the reaction N2* → 2 N* on Mo/Si-terminated tetragonal MoSi2(110); r²SCAN+rVV10//rev-vdW-DF2 (remark: the same calculation in rev-vdW-DF2 missed its lab check); barrier height from the adsorbed reactant to the transition state: 1.19 eV; E_a,app (from the gas-phase reactant): 0.17 eV
Al2Sc (space group Fd-3m), isolated 2.4 nm thick (111) slab, slab of 21 atomic planes cleaved to leave Al 1.64 Å above the underlying Sc plane on each face, conduction along [10-1] at 300 K; r2SCAN (remark: not checked against measurements); ballistic conductance per unit width G/W: 13.8 G₀/nm; ballistic conductance normalised to cross-sectional area: 0.444 ×10¹⁵ S/m²; specific ballistic conductance (G/A) divided by its bulk value: 0.817; σ/σ_bulk in the constant relaxation time approximation with τ = τ_bulk: 0.629